## silicon vacancy with 4 added hydrogen atoms near the interface of HfO2 on silicon(001), top interface HfO2/Si(001), no. 1, 3.1 Å on the Si side
r2SCAN meta-GGA results
remark: one site in one model; includes a wider rearrangement of the stack; not checked against measurements
binding energy (positive if bound) relative to 4 separate atoms of interstitial H 7.9 Å into the Si (Fermi level at the CBM of Si): 8.22 eV